formula	method	remark	result
single Mo adatom on the Cu_0.75Si_0.25 top layer of Cu(100)	transition-state theory on PBEsol with r2SCAN+rVV10's prefactor	not checked against measurements; the adatom is metastable, as it's lower once it enters or rearranges the surface; functionals disagree on its spin; the added element's arrangement is assumed; the prefactor is assumed, and may be tenfold off	Γex per path for adatom exchange with a surface atom at 25 °C 3.6e+10 s⁻¹; Γex per path for adatom exchange with a surface atom at 100 °C 9.1e+10 s⁻¹
a single Ru adatom on Ta(110) with Au in a quarter of its top layer	transition-state theory on PBEsol with r2SCAN+rVV10's prefactor	not checked against measurements; the added element's arrangement is assumed; the prefactor is assumed, and may be tenfold off	Γex per path for adatom exchange with a surface atom at 25 °C 0.018 s⁻¹; Γex per path for adatom exchange with a surface atom at 100 °C 12 s⁻¹; Γex per path for adatom exchange with a surface atom at 250 °C 21000 s⁻¹; Γex per path for adatom exchange with a surface atom at 400 °C 1.3e+06 s⁻¹
a single Cu adatom on Ru(0001) with Sb in a quarter of its top layer	transition-state theory on RPBE with PBEsol's prefactor	not checked against measurements; the added element's arrangement is assumed; the prefactor is assumed, and may be tenfold off	Γex per path for adatom exchange with a surface atom at 25 °C 0.047 s⁻¹; Γex per path for adatom exchange with a surface atom at 100 °C 27 s⁻¹; Γex per path for adatom exchange with a surface atom at 250 °C 38000 s⁻¹; Γex per path for adatom exchange with a surface atom at 400 °C 2.1e+06 s⁻¹
single Ru adatom on the W_0.75Mg_0.25 top layer of W(110)	transition-state theory on RPBE with r2SCAN+rVV10's prefactor	not checked against measurements; the added element's arrangement is assumed; the prefactor is assumed, and may be tenfold off	Γex per path for adatom exchange with a surface atom at 25 °C 6.9e-21 s⁻¹; Γex per path for adatom exchange with a surface atom at 100 °C 2.6e-14 s⁻¹; Γex per path for adatom exchange with a surface atom at 250 °C 8.3e-07 s⁻¹; Γex per path for adatom exchange with a surface atom at 400 °C 0.012 s⁻¹
Mo self-adatom on Mo(110) with 25 at.% Zn in the outermost layer	transition-state theory on PBEsol with r2SCAN+rVV10's prefactor	not checked against measurements; the added element's arrangement is assumed; the prefactor is assumed, and may be tenfold off	Γex per path for adatom exchange with a surface atom at 25 °C 2.3e-06 s⁻¹; Γex per path for adatom exchange with a surface atom at 100 °C 0.010 s⁻¹; Γex per path for adatom exchange with a surface atom at 250 °C 150 s⁻¹; Γex per path for adatom exchange with a surface atom at 400 °C 31000 s⁻¹
single Mo adatom on the Co_0.75Sb_0.25 top layer of Co(0001)	transition-state theory on r2SCAN+rVV10 with RPBE's prefactor	not checked against measurements; the adatom is metastable, as it's lower once it enters or rearranges the surface; the added element's arrangement is assumed; the prefactor is assumed, and may be tenfold off	Γex per path for adatom exchange with a surface atom at 25 °C 1.4 s⁻¹; Γex per path for adatom exchange with a surface atom at 100 °C 380 s⁻¹; Γex per path for adatom exchange with a surface atom at 250 °C 230000 s⁻¹; Γex per path for adatom exchange with a surface atom at 400 °C 8e+06 s⁻¹
isolated Mo adatom on one Co layer pseudomorphic with Rh(111)	transition-state theory on PBEsol	not checked against measurements; the adatom is metastable, as it's lower once it enters or rearranges the surface; it's partly embedded in the top layer; the added element's arrangement is assumed; the prefactor is assumed, and may be tenfold off	Γex per path for adatom exchange with a surface atom at 25 °C 14000 s⁻¹; Γex per path for adatom exchange with a surface atom at 100 °C 690000 s⁻¹; Γex per path for adatom exchange with a surface atom at 250 °C 5.7e+07 s⁻¹; Γex per path for adatom exchange with a surface atom at 400 °C 6.6e+08 s⁻¹
Cu adatom on Al(111)	transition-state theory on RPBE with r2SCAN+rVV10's prefactor	the same calculation in r2SCAN+rVV10 missed its lab check on barriers; the prefactor is assumed, and may be tenfold off	Γex per path for adatom exchange with a surface atom at 25 °C 50000 s⁻¹; Γex per path for adatom exchange with a surface atom at 100 °C 1.8e+06 s⁻¹; Γex per path for adatom exchange with a surface atom at 250 °C 1e+08 s⁻¹; Γex per path for adatom exchange with a surface atom at 400 °C 9.8e+08 s⁻¹
a single Mo adatom on Fe(100)	transition-state theory on RPBE	the same calculation in r2SCAN+rVV10 missed its lab check on barriers; the prefactor is assumed, and may be tenfold off	Γex per path for adatom exchange with a surface atom at 25 °C 2400 s⁻¹; Γex per path for adatom exchange with a surface atom at 100 °C 140000 s⁻¹; Γex per path for adatom exchange with a surface atom at 250 °C 1.4e+07 s⁻¹; Γex per path for adatom exchange with a surface atom at 400 °C 1.8e+08 s⁻¹
Ru adatom on Mg(0001)	transition-state theory on PBEsol with r2SCAN+rVV10's prefactor	the same calculation in r2SCAN+rVV10 missed its lab check on barriers; the adatom is metastable, as it's lower once it enters or rearranges the surface; functionals disagree on its spin; the prefactor is assumed, and may be tenfold off; only a scale, as the barrier is under 3 kT	Γex per path for adatom exchange with a surface atom at 25 °C 4.3e+11 s⁻¹; Γex per path for adatom exchange with a surface atom at 100 °C 6.2e+11 s⁻¹; Γex per path for adatom exchange with a surface atom at 250 °C 9.2e+11 s⁻¹; Γex per path for adatom exchange with a surface atom at 400 °C 1.1e+12 s⁻¹
Mo adatom on Au(100)	transition-state theory on PBEsol with r2SCAN+rVV10's prefactor	the same calculation in r2SCAN+rVV10 missed its lab check on barriers; the adatom is metastable, as it's lower once it enters or rearranges the surface; functionals disagree on its spin; the prefactor is assumed, and may be tenfold off; only a scale, as the barrier is under 3 kT	Γex per path for adatom exchange with a surface atom at 250 °C 2e+11 s⁻¹; Γex per path for adatom exchange with a surface atom at 400 °C 3.8e+11 s⁻¹